Computed values

Compound; Case; Method; Remark; Stable charge state at the VBM of amorphous Si3N4 [e]; Charge state of lowest formation energy at the conduction band minimum of amorphous Si3N4 [e]
O interstitial defect near the interface between SiO2 and the underlying Si3N4; 1.9 Å into the amorphous SiO2 from interface 1, bonded to 2 Si at charge +2, bonded to 2 Si at charge -2; DFT (r2SCAN); "one site in one model; shallow levels aren't counted; includes a wider rearrangement of the stack; the defect moves or rebonds away from this site"; 1; -2